Relaxed structures from a DFT study of interstitial In near the interface of amorphous Al2O3 on amorphous InGaZn4O7

They can include metastable forms and reference structures, such as a clean host or a free molecule. Learned potentials proposed many of the starting structures, and made any amorphous part.

A periodic cell (Al52Ga11In12O155Zn44, charge +1), relaxed in r2SCAN:
274
Lattice="11 0 0 0 11 0 0 0 25.5228" pbc="T T T"
O 2.182 0.299 0.089
Zn 0.534 1.298 0.143
Al 3.615 1.339 0.099
O 5.536 3.869 0.137
Zn 3.598 4.343 0.059
O 8.576 7.789 0.088
Zn 2.406 6.879 0.235
Al 10.664 4.576 0.278
Zn 10.552 7.9 0.428
Zn 5.127 8.602 0.378
Ga 6.644 0.515 0.454
O 7.015 9.748 0.546
In 7.571 5.872 0.567
O 3.248 8.794 0.768
Zn 8.617 2.299 1.365
O 3.044 5.588 1.449
O 6.058 7.201 1.473
O 4.004 1.888 1.742
O 10.39 1.5 1.796
O 7.801 4.035 1.949
In 7.848 8.524 2.041
O 6.889 1.335 2.078
O 10.807 4.463 2.075
O 0.91 7.65 2.074
In 5.802 3.181 2.244
Zn 4.55 6.406 2.437
O 8.829 6.72 2.409
Zn 1.32 5.737 2.454
Zn 2.49 8.8 2.622
Zn 10.855 10.888 2.758
O 9.645 9.377 2.952
Ga 3.053 1.067 3.118
Zn 0.172 2.763 3.135
O 1.822 10.619 3.089
O 4.897 4.713 3.367
In 9.05 4.981 3.398
Zn 10.658 7.74 3.575
O 7.054 9.617 3.641
O 1.954 2.445 3.715
O 3.906 7.843 3.662
Zn 6.456 0.57 3.879
O 4.477 0.454 4.094
O 6.465 2.539 4.427
O 1.707 5.475 4.35
Zn 5.55 8.624 4.423
In 3.133 3.991 4.646
Ga 8.782 9.981 4.585
O 9.967 3.462 4.682
O 10.443 0.087 4.811
O 1.11 8.303 4.947
Zn 5.752 5.559 4.967
O 9.999 6.403 5.016
Zn 1.203 10.236 5.043
O 7.702 5.168 5.076
Zn 2.867 7.148 5.259
O 7.879 0.323 5.547
O 6.431 7.258 5.619
In 7.904 3.236 5.723
In 0.269 4.836 5.768
In 4.934 2.569 5.941
O 4.038 5.508 5.919
Ga 8.225 6.92 5.896
O 9.007 8.677 5.86
Zn 4.133 10.874 5.892
O 5.352 9.511 6.105
Zn 9.643 0.964 6.359
O 2.329 10.99 6.398
In 10.849 7.919 6.62
O 1.617 3.52 6.706
Zn 6.78 10.559 6.969
Zn 1.633 1.596 7.064
O 3.292 7.858 7.05
O 5.38 1.001 7.172
O 6.156 3.783 7.304
Zn 5.348 8.02 7.328
O 8.532 2.298 7.37
O 0.593 6.102 7.47
Zn 4.7 5.076 7.722
O 8.777 6.856 7.733
O 10.885 1.299 7.802
Zn 2.585 9.495 7.809
O 0.662 9.21 7.929
Zn 2.377 6.722 8.294
Ga 1.947 3.805 8.538
O 6.782 9.401 8.508
Zn 6.967 2.473 8.604
O 5.628 6.545 8.59
Zn 4.24 1.074 8.756
Zn 9.903 2.748 8.769
O 2.577 2.09 8.921
Zn 10.203 5.679 8.941
Zn 7.349 5.753 8.889
Zn 0.098 10.736 8.892
O 3.192 5.031 9.052
O 3.866 10.209 9.093
In 8.514 8.462 9.227
O 8.646 4.453 9.273
O 0.362 3.989 9.457
O 9.461 10.187 9.839
O 5.763 1.6 9.859
O 2.396 7.644 9.956
O 8.594 2.078 10.127
Zn 5.715 10.05 10.104
O 10.352 7.15 10.224
Zn 5.503 7.179 10.448
O 7.512 7.116 10.475
O 1.208 10.938 10.462
Ga 8.48 0.434 10.906
In 2.856 9.53 10.891
Ga 0.997 7.252 11.049
In 2.193 1.688 11.062
Ga 8.383 3.7 11.106
Zn 3.427 5.114 11.201
O 6.574 3.981 11.307
O 4.782 8.744 11.323
Ga 5.424 2.519 11.391
Zn 0.397 4.376 11.445
O 7.05 10.484 11.427
O 3.7 3.197 11.535
Zn 10.739 10.035 11.585
O 3.591 0.308 11.821
O 9.585 4.954 11.805
Zn 8.932 6.949 11.804
O 1.659 5.762 12.039
O 4.895 6.088 11.997
O 1.12 8.763 12.087
O 0.702 2.637 12.174
O 9.665 0.437 12.31
O 9.352 8.659 12.683
Zn 6.457 5.301 12.798
O 8.426 2.711 12.891
Zn 7.691 9.604 13.031
O 5.648 1.673 13.128
Zn 4.745 7.77 13.062
Ga 10.149 2.018 13.184
Al 4.177 0.539 13.438
O 7.995 6.232 13.616
Zn 9.641 5.257 13.791
Zn 10.953 8.553 13.758
O 2.978 7.532 13.875
Zn 4.298 3.284 14.044
Al 1.976 6.068 14.025
Ga 7.104 2.45 14.132
O 6.336 8.312 14.133
Zn 1.576 2.667 14.168
O 2.699 4.425 14.219
O 0.185 6.641 14.224
O 3.204 1.66 14.274
O 6.173 4.092 14.347
O 4.222 9.98 14.346
O 0.209 1.243 14.424
O 10.494 3.708 14.394
O 7.172 10.649 14.613
O 1.218 9.614 14.84
Al 2.843 8.92 14.945
Al 7.579 7.313 14.986
Al 5.773 9.755 15.279
Al 0.355 10.993 15.563
O 7.802 1.897 15.757
O 9.076 7.808 15.827
O 9.697 10.411 15.941
Al 8.118 0.186 15.968
O 4.335 5.703 15.992
O 1.797 6.006 15.977
O 4.569 3.25 16.144
Al 10.735 3.758 16.118
Al 2.945 4.44 16.135
Al 5.88 4.779 16.066
Al 0.155 6.702 16.059
O 6.833 6.369 16.247
O 1.475 3.249 16.254
O 5.304 0.154 16.565
O 10.078 5.399 16.582
O 3.183 8.409 16.587
O 6.405 8.91 16.711
O 7.374 4.143 16.987
Al 9.728 8.963 16.967
O 0.884 0.521 17.075
Al 4.814 1.787 17.096
O 0.326 8.185 17.074
O 9.838 2.838 17.251
Al 3.507 6.499 17.397
Al 1.593 1.991 17.532
Al 7.941 2.517 17.535
Al 8.513 5.375 17.528
O 7.73 0.055 17.72
Al 6.415 7.47 17.808
Al 1.919 8.65 17.832
O 3.266 1.541 17.933
O 3.059 4.732 17.917
Al 6.079 10.264 17.988
O 6.142 2.33 18.197
O 5.02 6.551 18.424
O 7.777 6.615 18.576
O 2.424 7.195 18.625
O 9.459 9.438 18.658
O 2.224 10.037 18.834
O 1.078 2.943 18.924
O 8.76 1.918 19.124
Al 10.178 3.081 19.106
O 9.159 4.583 19.081
O 5.958 8.829 19.075
Al 8.931 0.153 19.236
Al 3.322 0.352 19.245
O 5.079 0.142 19.333
Al 2.494 4.181 19.464
Al 5.732 3.099 19.711
O 6.444 4.693 20.048
Al 10 8.502 20.042
O 3.928 3.111 20.096
O 1.133 5.294 20.064
Al 8.18 5.631 20.141
Al 5.179 5.93 20.071
O 0.725 8.412 20.124
O 10.67 0.259 20.25
Al 2.016 6.959 20.329
Al 1.178 10.144 20.407
O 9.358 6.985 20.458
O 7.736 10.799 20.542
O 3.56 5.587 20.642
Al 5.013 8.653 20.563
O 2.432 0.437 20.78
Al 6.091 0.347 20.869
O 10.524 3.043 20.951
O 3.284 8.35 20.977
O 5.898 2.076 21.145
O 5.827 7.165 21.179
Al 0.572 4.37 21.422
O 9.523 9.189 21.624
Al 10.741 1.434 21.656
O 5.273 9.986 21.664
Al 4.247 2.636 21.835
O 8.348 5.569 22.01
O 2.177 3.762 22.065
O 1.817 6.64 22.145
Al 9.024 7.313 22.172
Al 8.405 10.486 22.199
O 0.957 10.053 22.343
O 9.221 1.137 22.488
Al 3.28 5.345 22.511
Al 2.346 0.314 22.567
Al 2.946 8.09 22.742
O 3.951 1.153 22.761
O 4.699 4.088 22.808
O 1.058 1.597 22.948
O 6.823 0.323 22.982
O 10.784 4.835 22.954
O 7.614 7.967 22.959
Al 5.955 7.242 23.056
O 4.188 6.853 23.168
Al 8.956 4.579 23.287
O 10.42 7.505 23.282
O 7.546 3.392 23.355
Al 10.617 9.321 23.365
Al 5.047 10.577 23.384
Al 7.885 1.673 23.503
O 3.24 9.862 23.508
Al 0.795 6.367 23.65
Al 1.651 3.247 23.777
O 8.969 9.972 23.868
Al 6.039 4.223 23.97
O 2.296 5.096 24.114
O 5.75 8.876 24.09
O 6.504 5.899 24.184
O 1.915 7.88 24.225
Al 7.694 8.918 24.5
O 3.001 2.707 24.79
Al 2.126 9.567 25.043
O 5.03 0.417 25.084
O 0.37 3.14 25.079
O 9.07 4.765 25.058
O 0.296 9.571 25.084
O 8.013 1.493 25.228
O 0.367 6.142 25.437

A periodic cell (Al52Ga11In12O155Zn44, charge +3), relaxed in r2SCAN:
274
Lattice="11 0 0 0 11 0 0 0 25.5228" pbc="T T T"
Zn 2.599 6.764 0.042
Zn 0.521 1.214 0.06
Al 3.631 1.324 0.148
O 5.56 3.877 0.129
Zn 3.63 4.313 0.089
O 8.591 7.801 0.13
O 2.223 0.266 0.204
Al 10.683 4.595 0.245
Zn 5.149 8.7 0.348
Ga 6.686 0.546 0.445
Zn 10.579 7.987 0.387
In 7.574 5.907 0.506
O 7.026 9.777 0.531
O 3.269 8.731 0.751
Zn 8.689 2.34 1.343
O 6.094 7.251 1.437
O 3.008 5.571 1.537
O 10.443 1.536 1.782
O 4.051 1.901 1.794
O 7.872 4.11 1.92
In 7.821 8.589 2.048
O 6.933 1.349 2.093
O 10.814 4.543 2.056
O 0.787 7.861 2.081
In 5.919 3.209 2.17
Zn 1.173 5.984 2.314
Zn 4.547 6.569 2.334
Zn 2.422 8.902 2.538
O 8.872 6.889 2.628
Zn 10.843 10.955 2.811
O 9.536 9.551 2.935
Zn 0.159 2.83 3.076
Ga 3.033 1.159 3.16
O 5.027 4.828 3.206
O 1.855 10.711 3.19
In 9.092 5.044 3.411
O 1.989 2.623 3.649
Zn 10.478 7.83 3.585
O 3.837 7.903 3.625
O 6.914 9.686 3.624
Zn 6.431 0.657 3.911
In 3.147 4.287 3.927
O 1.71 5.681 4.304
O 4.413 1.021 4.398
O 6.535 2.671 4.402
Zn 5.528 8.568 4.43
O 10.015 3.475 4.631
Ga 8.678 10.04 4.579
O 10.351 0.142 4.848
O 0.905 8.378 4.933
Zn 5.771 5.414 4.973
O 7.713 5.154 5.077
O 10.022 6.316 5.112
Zn 2.607 7.39 5.111
Zn 1.064 10.271 5.147
O 7.776 0.356 5.58
O 6.289 7.144 5.62
In 8.052 3.233 5.713
O 8.906 8.615 5.71
O 4.189 4.483 5.78
In 0.387 4.785 5.764
In 5.08 2.6 5.931
Ga 8.144 6.883 5.879
Zn 4.059 10.84 5.927
O 5.292 9.49 6.081
O 2.279 10.927 6.438
Zn 9.619 0.901 6.46
In 10.71 7.819 6.648
O 1.593 3.413 6.758
O 3.277 7.652 6.902
Zn 6.674 10.583 6.999
O 5.198 1.004 7.15
Zn 1.609 1.508 7.187
Zn 5.322 7.989 7.327
O 8.591 2.301 7.382
O 6.242 3.739 7.381
O 0.583 6.038 7.489
O 8.744 6.896 7.706
O 0.629 9.168 7.821
Zn 2.566 9.326 7.806
O 10.863 1.194 7.895
Zn 4.753 4.893 7.862
Zn 2.351 6.622 8.261
O 6.729 9.367 8.479
Ga 1.937 3.747 8.567
O 5.603 6.493 8.558
Zn 7.074 2.529 8.711
Zn 4.226 1.005 8.839
Zn 9.957 2.69 8.826
Zn 7.357 5.747 8.899
Zn 0.125 10.608 8.94
O 2.571 2.038 8.968
O 3.201 4.976 9.024
Zn 10.203 5.624 8.969
O 3.847 10.112 9.039
O 8.633 4.426 9.274
In 8.469 8.458 9.258
O 0.362 3.957 9.493
O 5.788 1.569 9.845
O 2.331 7.671 9.843
O 9.444 10.162 9.836
O 8.594 2.061 10.144
Zn 5.7 9.989 10.123
O 10.325 7.137 10.195
Zn 5.473 7.109 10.442
O 7.484 7.085 10.473
O 1.213 10.895 10.498
Ga 8.476 0.407 10.916
In 2.852 9.492 10.892
Ga 0.984 7.234 11
In 2.19 1.649 11.117
Ga 8.389 3.689 11.142
O 6.572 3.96 11.289
Zn 3.42 5.056 11.317
O 4.76 8.683 11.306
Ga 5.437 2.482 11.388
O 7.06 10.42 11.41
O 3.71 3.155 11.518
Zn 0.402 4.361 11.482
Zn 10.736 10.009 11.631
O 3.652 0.273 11.768
O 9.589 4.952 11.807
Zn 8.922 6.932 11.809
O 1.665 5.763 12.005
O 4.901 6.057 12.014
O 1.128 8.716 12.072
O 0.69 2.615 12.179
O 9.655 0.419 12.318
O 9.366 8.642 12.673
Zn 6.467 5.271 12.808
O 8.425 2.7 12.891
Zn 7.708 9.588 13.047
O 5.669 1.644 13.117
Zn 4.763 7.748 13.077
Ga 10.143 2.001 13.201
Al 4.199 0.512 13.408
O 7.999 6.219 13.614
Zn 9.645 5.247 13.807
Zn 10.965 8.518 13.762
O 2.99 7.522 13.873
Al 1.985 6.067 14.048
Ga 7.106 2.428 14.138
Zn 4.3 3.258 14.056
O 6.35 8.304 14.134
O 3.191 1.644 14.187
Zn 1.567 2.658 14.185
O 2.702 4.42 14.204
O 0.193 6.614 14.225
O 6.175 4.069 14.348
O 4.233 9.968 14.335
O 0.213 1.221 14.425
O 10.488 3.685 14.396
O 7.182 10.648 14.609
O 1.224 9.594 14.829
Al 2.853 8.911 14.944
Al 7.591 7.303 14.99
Al 5.783 9.752 15.278
Al 0.361 10.969 15.562
O 7.814 1.892 15.758
O 9.098 7.79 15.823
O 9.7 10.395 15.942
Al 8.13 0.182 15.968
O 4.346 5.691 15.991
O 1.805 6 15.981
O 4.557 3.229 16.131
Al 10.729 3.741 16.122
Al 2.952 4.433 16.134
Al 5.891 4.77 16.067
Al 0.154 6.691 16.066
O 1.476 3.241 16.25
O 6.847 6.359 16.252
O 5.309 0.149 16.558
O 10.08 5.383 16.58
O 3.194 8.401 16.587
O 6.429 8.91 16.709
O 7.377 4.131 16.994
Al 9.735 8.951 16.971
O 0.898 0.499 17.07
Al 4.817 1.78 17.1
O 0.333 8.174 17.081
O 9.843 2.82 17.263
Al 3.518 6.496 17.396
Al 1.586 1.978 17.526
Al 7.944 2.503 17.545
Al 8.513 5.372 17.526
O 7.736 0.075 17.724
Al 6.425 7.47 17.811
Al 1.928 8.641 17.832
O 3.264 1.548 17.934
O 3.069 4.728 17.914
Al 6.09 10.261 17.977
O 6.135 2.335 18.204
O 5.029 6.554 18.429
O 7.787 6.618 18.578
O 2.437 7.19 18.631
O 9.463 9.444 18.66
O 2.235 10.029 18.836
O 1.076 2.936 18.922
O 8.762 1.926 19.15
Al 10.18 3.085 19.116
O 9.171 4.588 19.087
O 5.966 8.834 19.076
Al 8.94 0.16 19.237
Al 3.324 0.352 19.232
O 5.08 0.143 19.311
Al 2.478 4.159 19.435
Al 5.727 3.123 19.708
Al 10.011 8.511 20.041
O 3.917 3.135 20.11
O 6.446 4.71 20.063
O 1.159 5.282 20.08
Al 8.191 5.64 20.137
Al 5.184 5.95 20.082
O 0.735 8.406 20.129
O 10.686 0.262 20.256
Al 2.036 6.953 20.334
Al 1.196 10.141 20.397
O 9.363 6.998 20.465
O 7.74 10.809 20.548
Al 5.016 8.678 20.563
O 3.574 5.62 20.68
Al 6.09 0.364 20.822
O 2.446 0.452 20.774
O 10.548 3.056 20.977
O 3.286 8.372 20.986
O 5.894 2.084 21.139
O 5.82 7.192 21.198
Al 0.593 4.385 21.45
O 9.532 9.206 21.632
Al 10.757 1.436 21.654
O 5.28 10.023 21.659
Al 4.257 2.644 21.835
O 8.354 5.58 22.011
O 2.178 3.782 22.14
O 1.818 6.642 22.168
Al 9.025 7.324 22.173
Al 8.401 10.504 22.2
O 0.994 10.039 22.322
O 9.24 1.143 22.496
Al 3.294 5.365 22.526
Al 2.37 0.309 22.553
Al 2.93 8.125 22.736
O 3.958 1.173 22.782
O 4.702 4.095 22.819
O 6.837 0.346 23.02
O 1.071 1.57 22.984
O 10.801 4.873 22.979
O 7.625 7.961 22.983
Al 5.948 7.274 23.055
O 4.175 6.896 23.215
Al 8.976 4.588 23.27
O 10.405 7.54 23.31
Al 10.621 9.358 23.326
O 7.564 3.407 23.355
Al 5.07 10.619 23.376
Al 7.908 1.69 23.502
O 3.254 9.886 23.529
Al 0.769 6.414 23.653
Al 1.665 3.208 23.807
Al 6.056 4.233 23.944
O 8.975 9.988 23.872
O 5.77 8.913 24.073
O 2.37 5.134 24.188
O 6.482 5.915 24.181
O 1.888 7.917 24.224
Al 7.712 8.93 24.498
O 2.994 2.688 24.852
O 9.086 4.801 25.041
Al 2.142 9.574 25.043
O 0.31 9.679 25.041
O 5.05 0.43 25.117
O 0.368 3.127 25.085
O 8.046 1.537 25.237
O 0.4 6.175 25.466

A periodic cell (Al52Ga11In12O155Zn44, charge +3), relaxed in r2SCAN:
274
Lattice="11 0 0 0 11 0 0 0 25.5228" pbc="T T T"
Zn 0.423 0.952 0.113
Al 3.666 1.349 0.148
O 5.523 3.82 0.146
Zn 3.599 4.302 0.06
Al 10.651 4.426 0.22
O 8.655 7.831 0.158
O 2.305 0.258 0.293
Zn 10.605 8.018 0.328
Zn 5.264 8.913 0.434
Ga 6.739 0.578 0.509
In 7.667 5.89 0.637
O 7.121 9.814 0.592
O 3.372 8.713 0.755
O 6.136 7.323 1.359
Zn 8.731 2.287 1.454
O 3.038 5.587 1.517
O 4.028 1.957 1.779
Zn 1.115 6.029 1.833
O 10.496 1.499 1.851
O 7.865 3.973 2.031
O 10.905 4.41 2.011
O 0.757 7.913 2.002
In 7.866 8.501 2.107
O 6.96 1.339 2.171
In 5.864 3.189 2.239
Zn 4.591 6.745 2.262
O 8.754 6.603 2.519
Zn 2.4 8.93 2.562
Zn 10.79 10.894 2.879
O 9.567 9.403 3.046
Ga 3.105 0.985 3.077
Zn 0.338 2.813 3.112
O 5.134 5.024 3.099
O 1.738 10.718 3.126
In 3.147 4.597 3.478
Zn 10.541 7.703 3.546
In 8.991 4.84 3.608
O 3.806 7.92 3.624
O 6.982 9.564 3.661
O 2.328 2.661 3.796
O 4.392 0.022 3.945
Zn 6.262 0.586 3.882
O 1.662 5.754 4.263
O 5.58 2.573 4.364
Zn 5.421 8.728 4.441
Ga 8.662 10.037 4.622
O 10.271 3.432 4.665
O 10.275 0.191 4.859
Zn 5.741 5.488 4.898
O 0.891 8.47 4.896
O 9.869 6.407 5.065
Zn 2.555 7.391 5.076
O 7.6 4.881 5.257
Zn 1.053 10.392 5.288
O 7.621 0.433 5.428
O 6.325 7.195 5.558
In 3.53 2.69 5.706
In 0.417 4.857 5.713
O 4.14 4.718 5.777
O 2.386 0.689 5.948
Ga 8.118 6.817 5.924
Zn 4.152 10.948 5.918
O 8.79 8.743 5.966
Zn 9.487 1.465 6.068
In 6.706 3.014 6.07
O 5.323 9.569 6.21
In 10.694 7.989 6.598
O 1.728 3.481 6.756
O 4.902 1.621 6.861
O 3.231 7.69 6.863
Zn 6.989 10.375 6.9
O 8.239 2.345 7.252
Zn 5.285 7.992 7.274
Zn 1.419 1.464 7.362
O 0.522 6.177 7.389
O 0.75 9.627 7.395
Zn 4.587 5.05 7.74
O 8.677 6.806 7.743
O 10.616 1.373 7.771
O 6.176 3.997 7.898
Zn 2.585 9.243 7.931
Zn 2.311 6.6 8.187
O 5.497 6.608 8.541
O 6.798 9.484 8.533
Zn 4.217 1.139 8.626
Ga 1.909 3.778 8.612
Zn 9.704 2.826 8.679
Zn 7.207 5.572 8.788
Zn 10.976 10.739 8.8
Zn 6.981 2.493 8.872
Zn 10.12 5.677 8.896
O 2.497 2.059 8.977
O 3.827 10.26 8.97
O 3.121 5.05 9.08
O 8.653 4.417 9.347
In 8.409 8.382 9.276
O 0.297 4.027 9.407
O 2.153 7.895 9.609
O 9.46 10.096 9.802
O 5.684 1.409 9.883
O 8.518 2.026 10.139
O 10.304 7.164 10.149
Zn 5.684 10.137 10.1
Zn 5.478 7.159 10.413
O 1.158 10.916 10.353
O 7.454 6.98 10.462
In 2.831 9.569 10.848
Ga 8.485 0.358 10.886
Ga 0.978 7.276 10.911
In 2.124 1.647 11.092
Ga 8.374 3.67 11.163
O 4.717 8.736 11.242
O 6.538 3.876 11.311
Zn 3.435 5.043 11.293
Ga 5.378 2.416 11.403
Zn 0.371 4.4 11.394
O 7.086 10.37 11.42
O 3.673 3.134 11.494
Zn 10.735 9.985 11.533
O 3.535 0.288 11.847
O 9.571 4.947 11.831
Zn 8.894 6.902 11.802
O 1.665 5.804 11.891
O 4.896 6.083 11.984
O 1.152 8.734 12.016
O 0.667 2.663 12.153
O 9.696 0.414 12.258
O 9.374 8.619 12.641
Zn 6.439 5.261 12.786
O 8.423 2.669 12.901
Zn 4.748 7.784 13.029
O 5.632 1.61 13.142
Zn 7.724 9.563 13.06
Ga 10.149 1.986 13.174
Al 4.141 0.51 13.467
O 7.976 6.198 13.624
Zn 10.988 8.52 13.704
Zn 9.633 5.227 13.809
O 2.988 7.513 13.861
Al 1.976 6.069 14.041
Ga 7.093 2.412 14.139
Zn 4.3 3.255 14.085
O 6.333 8.289 14.139
Zn 1.554 2.675 14.166
O 2.705 4.428 14.177
O 0.184 6.615 14.189
O 3.181 1.657 14.281
O 6.172 4.062 14.348
O 0.229 1.196 14.382
O 10.49 3.671 14.401
O 4.221 9.953 14.364
O 7.192 10.62 14.623
O 1.225 9.569 14.818
Al 7.575 7.283 14.996
Al 2.851 8.878 14.962
Al 5.783 9.734 15.288
Al 0.367 10.955 15.537
O 7.799 1.881 15.768
O 9.09 7.782 15.82
O 9.707 10.392 15.949
Al 8.133 0.172 15.976
O 4.342 5.689 16.01
O 1.767 5.97 15.95
Al 0.126 6.689 16.033
Al 10.729 3.746 16.124
Al 2.931 4.448 16.131
Al 5.889 4.756 16.078
O 1.477 3.238 16.245
O 4.577 3.237 16.151
O 6.847 6.348 16.279
O 5.318 0.141 16.571
O 10.065 5.382 16.578
O 3.185 8.348 16.599
O 6.411 8.89 16.731
O 0.913 0.488 17.042
O 7.379 4.125 17.01
Al 9.739 8.94 16.97
Al 4.835 1.778 17.105
O 0.329 8.15 17.072
O 9.838 2.827 17.266
Al 3.558 6.478 17.437
Al 1.602 1.959 17.5
Al 8.508 5.37 17.541
Al 7.953 2.499 17.552
O 7.74 0.053 17.734
Al 6.431 7.456 17.845
Al 1.915 8.582 17.849
O 3.28 1.551 17.943
O 3.058 4.712 17.92
Al 6.094 10.241 17.992
O 6.144 2.335 18.223
O 5.049 6.524 18.48
O 7.808 6.622 18.605
O 2.457 7.146 18.653
O 9.467 9.421 18.667
O 2.263 10.002 18.793
O 1.073 2.905 18.902
Al 10.189 3.087 19.116
O 9.173 4.583 19.105
O 5.967 8.817 19.108
Al 8.94 0.128 19.232
Al 3.354 0.316 19.202
O 8.799 1.896 19.155
O 5.108 0.137 19.317
Al 2.438 4.1 19.412
Al 5.721 3.14 19.714
O 6.452 4.716 20.096
O 1.194 5.243 20.126
O 0.749 8.368 20.056
Al 10.026 8.499 20.056
O 3.905 3.172 20.154
Al 8.203 5.64 20.169
Al 5.194 5.956 20.156
O 10.741 0.209 20.275
Al 2.072 6.917 20.361
Al 1.261 10.077 20.366
O 9.38 6.995 20.517
Al 5.022 8.68 20.608
O 7.76 10.79 20.562
O 2.5 0.395 20.748
Al 6.112 0.369 20.838
O 3.589 5.671 20.777
O 10.581 3.062 20.978
O 3.281 8.39 20.982
O 5.904 2.093 21.133
O 5.813 7.203 21.277
Al 0.581 4.41 21.52
Al 10.748 1.427 21.602
O 9.6 9.22 21.658
O 5.29 10.04 21.682
Al 4.308 2.667 21.87
O 8.34 5.581 22.043
O 1.791 6.678 22.213
Al 9.059 7.303 22.234
Al 8.428 10.506 22.22
O 2.121 3.799 22.276
O 1.189 9.794 22.288
Al 2.459 0.236 22.51
O 9.257 1.156 22.49
Al 3.279 5.396 22.586
Al 2.757 8.262 22.709
O 3.983 1.186 22.785
O 1.088 1.403 22.886
O 4.705 4.134 22.854
O 6.871 0.362 23.022
O 10.756 4.903 23.019
O 7.665 7.974 23.023
Al 5.97 7.32 23.134
Al 8.941 4.58 23.308
O 4.141 7.042 23.312
Al 10.675 9.361 23.305
O 7.537 3.393 23.362
O 10.432 7.555 23.388
Al 5.133 10.625 23.412
Al 7.944 1.693 23.546
O 3.304 9.915 23.583
Al 1.598 2.926 23.772
Al 0.813 6.404 23.773
O 9.023 10.006 23.879
Al 6.06 4.248 24.006
O 5.842 8.971 24.114
O 2.466 5.315 24.269
O 6.478 5.935 24.254
O 1.836 7.973 24.314
Al 7.773 8.953 24.545
O 2.97 2.672 24.82
O 0.295 2.946 24.999
O 0.355 9.866 25.003
O 5.106 0.447 25.149
O 9.032 4.693 25.085
Al 2.197 9.603 25.103
Zn 3.252 6.926 25.192
O 8.106 1.538 25.28
O 0.294 6.064 25.49
